TiO2 in the anatase structure, (001) film clamped to the lattice of SrVO3, space group I41/amd, the ideal anatase cell's axes a ≤ b, single domain at 0 K and fixed strain; LDA (remark: the same calculation in r2SCAN+rVV10 missed its lab check); permittivity between fields of ±1 MV/cm (normal to the film) 27.1; polarization induced by 1 MV/cm (normal to the film) 2.31 μC/cm²; energy density stored at 1 MV/cm (normal to the film) 1.15 J/cm³
Ca-doped rock-salt MgO (8 Ca replacing Mg in 16 formula units), one SQS supercell relaxed to zero stress, P1 symmetry, apc ≤ bpc ≤ cpc, monodomain, fixed-strain response at T = 0 K; LDA (remark: not checked against measurements; r2SCAN+rVV10 misses the rise in permittivity seen in real (Be,Mg)O films); permittivity between fields of ±1 MV/cm (along a) 23.5; polarization induced by 1 MV/cm (along a, in the stiffer sense) 1.93 μC/cm²; energy density stored at 1 MV/cm (along a, in the stiffer sense) 0.95 J/cm³; polarization induced by 1 MV/cm (along a, in the softer sense) 2.05 μC/cm²; energy density stored at 1 MV/cm (along a, in the softer sense) 1.02 J/cm³
rutile TiO2 with 2 Sc for Ti and 1 O vacancy in 8 formula units, lowest arrangement found, (110) film at 0% biaxial strain, space group Imm2, the ideal rutile cell's axes a ≤ b, single domain at 0 K and fixed strain; r2SCAN+rVV10 with PBEsol's Born charges and ε∞ (remark: this method missed its lab check; for one orientation of the dopants; undoped rutile TiO2 comes out much too soft); permittivity between fields of ±1 MV/cm (normal to the film) 19.1; polarization induced by 1 MV/cm (normal to the film, in the stiffer sense) 1.57 μC/cm²; energy density stored at 1 MV/cm (normal to the film, in the stiffer sense) 0.78 J/cm³
Ca-alloyed SrTiO3 perovskite with 4 Ca on the Sr sublattice per 8 formula units, one quasi-random cell, (001) film at -1% biaxial strain, space group Pm, pseudocubic axes a ≤ b, single domain at 0 K and fixed strain; LDA (remark: the same calculation in r2SCAN+rVV10 missed its lab check; the perovskite cell's tilts and polarity may come from its cation order; for one orientation of the dopants; seems to include a switch that may be irreversible; the cell is polar, so this may be a frozen ferroelectric's response; omits the quantum motion that keeps real SrTiO3 non-polar); permittivity between fields of ±1 MV/cm (normal to the film) 311; polarization induced by 1 MV/cm (normal to the film, in the stiffer sense) 5.62 μC/cm²; energy density stored at 1 MV/cm (normal to the film, in the stiffer sense) 2.60 J/cm³
perovskite SrHfO3 with 1 Sc for Hf and 1 Ta for Hf in 8 formula units, lowest arrangement found, stress-free, space group P-1, pseudocubic axes a ≤ b ≤ c, single domain at 0 K and fixed strain; PBEsol (remark: not checked against measurements); permittivity between fields of ±1 MV/cm (along b) 33.3; polarization induced by 1 MV/cm (along b) 2.86 μC/cm²; energy density stored at 1 MV/cm (along b) 1.43 J/cm³
anatase polymorph of TiO2 with 1 O-site vacancy and substitution of 2 Ti by Er per 16 formula units, energetically most favorable arrangement found, stress-free cell (P1), referred to ideal anatase axes with a ≤ b, mechanically clamped single-domain response at 0 K; r2SCAN+rVV10 with PBEsol's Born charges and ε∞ (remark: this method missed its lab check; the anatase cell is probably only metastable; functionals disagree on whether it's polar; seems to include a switch that may be irreversible; the cell is polar, so this may be a frozen ferroelectric's response); permittivity between fields of ±1 MV/cm (along b) 72.1; polarization induced by 1 MV/cm (along b, in the stiffer sense) 4.33 μC/cm²; energy density stored at 1 MV/cm (along b, in the stiffer sense) 2.09 J/cm³; polarization induced by 1 MV/cm (along b, in the softer sense) 8.26 μC/cm²; energy density stored at 1 MV/cm (along b, in the softer sense) 2.22 J/cm³
SnO2 in the anatase structure, stress-free, space group I41/amd, the ideal anatase cell's axes a ≤ b, single domain at 0 K and fixed strain; r2SCAN+rVV10 with PBEsol's Born charges and ε∞ (remark: this method missed its lab check); permittivity between fields of ±1 MV/cm (along b) 9.57; polarization induced by 1 MV/cm (along b) 0.76 μC/cm²; energy density stored at 1 MV/cm (along b) 0.38 J/cm³
rutile polymorph of TiO2, (100) film strained 50% of the way to the lattice of SnO2, space group Pnn2, the ideal rutile cell's axes, single domain at 0 K and fixed strain; r2SCAN+rVV10 with PBEsol's Born charges and ε∞ (remark: this method missed its lab check; the cell is polar, so this may be a frozen ferroelectric's response; undoped rutile TiO2 comes out much too soft); permittivity between fields of ±1 MV/cm (normal to the film) 114; polarization induced by 1 MV/cm (normal to the film) 9.98 μC/cm²; energy density stored at 1 MV/cm (normal to the film) 5.06 J/cm³
anatase TiO2:Sn (1 Sn_Ti per 8 f.u.), (101) film at +2% biaxial strain, space group Cm, the ideal anatase cell's axes, single domain at 0 K and fixed strain; LDA (remark: the same calculation in r2SCAN+rVV10 missed its lab check); permittivity between fields of ±1 MV/cm (normal to the film) 38.0; polarization induced by 1 MV/cm (normal to the film, in the stiffer sense) 3.26 μC/cm²; energy density stored at 1 MV/cm (normal to the film, in the stiffer sense) 1.62 J/cm³
rutile TiO2 with 2 Ti replaced by Al and 2 interstitial lithium in a supercell of 8 formula units, lowest in energy of the configurations sampled, zero-stress C2 structure, undistorted rutile axes a ≤ b, monodomain at 0 K with strain held fixed; LDA (remark: the same calculation in r2SCAN+rVV10 missed its lab check; undoped rutile TiO2 comes out much too soft); permittivity between fields of ±1 MV/cm (along c) 60.7; polarization induced by 1 MV/cm (along c, in the stiffer sense) 5.19 μC/cm²; energy density stored at 1 MV/cm (along c, in the stiffer sense) 2.56 J/cm³; polarization induced by 1 MV/cm (along c, in the softer sense) 5.38 μC/cm²; energy density stored at 1 MV/cm (along c, in the softer sense) 2.69 J/cm³
Zr-alloyed BaTiO3 perovskite with 4 Zr on the Ti sublattice per 8 formula units, one quasi-random cell, stress-free, space group Cc, pseudocubic axes a ≤ b ≤ c, single domain at 0 K and fixed strain; LDA (remark: the same calculation in r2SCAN+rVV10 missed its lab check; the cell is polar, so this may be a frozen ferroelectric's response); permittivity between fields of ±1 MV/cm (along c) 76.9; polarization induced by 1 MV/cm (along c, in the stiffer sense) 5.75 μC/cm²; energy density stored at 1 MV/cm (along c, in the stiffer sense) 2.62 J/cm³; polarization induced by 1 MV/cm (along c, in the softer sense) 7.69 μC/cm²; energy density stored at 1 MV/cm (along c, in the softer sense) 3.74 J/cm³
TiO2 in the rutile structure with Si occupying 1 of the Ti sites in 8 formula units, P-1 film in (101) orientation, in-plane lattice locked to RuO2, ideal rutile coordinate system, one domain, fixed cell at 0 K; r2SCAN+rVV10 with PBEsol's Born charges and ε∞ (remark: this method missed its lab check; undoped rutile TiO2 comes out much too soft); permittivity between fields of ±1 MV/cm (normal to the film) 106; polarization induced by 1 MV/cm (normal to the film) 9.30 μC/cm²; energy density stored at 1 MV/cm (normal to the film) 4.61 J/cm³
Sr-doped rock-salt MgO (8 Sr replacing Mg in 16 formula units), one SQS supercell relaxed to zero stress, P1 symmetry, apc ≤ bpc ≤ cpc, monodomain, fixed-strain response at T = 0 K; r2SCAN+rVV10 with PBEsol's Born charges and ε∞ (remark: not checked against measurements; r2SCAN+rVV10 misses the rise in permittivity seen in real (Be,Mg)O films); permittivity between fields of ±1 MV/cm (along b) 14.8; polarization induced by 1 MV/cm (along b, in the stiffer sense) 1.20 μC/cm²; energy density stored at 1 MV/cm (along b, in the stiffer sense) 0.60 J/cm³; polarization induced by 1 MV/cm (along b, in the softer sense) 1.24 μC/cm²; energy density stored at 1 MV/cm (along b, in the softer sense) 0.62 J/cm³
rutile TiO2 with 1 Ge for Ti in 8 formula units, (001) film at 0% biaxial strain, space group C2/m, the ideal rutile cell's axes a ≤ b, single domain at 0 K and fixed strain; PBEsol (remark: the same calculation in r2SCAN+rVV10 missed its lab check; undoped rutile TiO2 comes out much too soft); permittivity between fields of ±1 MV/cm (normal to the film) 171; polarization induced by 1 MV/cm (normal to the film) 15.06 μC/cm²; energy density stored at 1 MV/cm (normal to the film) 6.91 J/cm³
rock-salt MgO with 2 Be for Mg in 16 formula units, lowest arrangement found, stress-free, space group Cc, pseudocubic axes a ≤ b ≤ c, single domain at 0 K and fixed strain; PBEsol (remark: not checked against measurements; r2SCAN+rVV10 misses the rise in permittivity seen in real (Be,Mg)O films); permittivity between fields of ±1 MV/cm (along b) 10.4; polarization induced by 1 MV/cm (along b) 0.83 μC/cm²; energy density stored at 1 MV/cm (along b) 0.41 J/cm³
Ruddlesden-Popper Sr2TiO4 supercell (4 f.u.) in which Pb replaces 4 of the Sr atoms, lowest arrangement found, stress-free, space group P21/m, the ideal Ruddlesden-Popper cell's axes a ≤ b, single domain at 0 K and fixed strain; LDA (remark: the same calculation in r2SCAN+rVV10 missed its lab check); permittivity between fields of ±1 MV/cm (along a) 56.3; polarization induced by 1 MV/cm (along a) 4.90 μC/cm²; energy density stored at 1 MV/cm (along a) 2.43 J/cm³